First-principles data

We ran r²SCAN+rVV10 on NaSrSn in P63/mmc and found that its atomic volume is 32.8 Å³ per atom. When AgGaSiSe4 in P2221 is calculated with DFT (r2SCAN), the atomic volume is 25.6 Å³ per atom.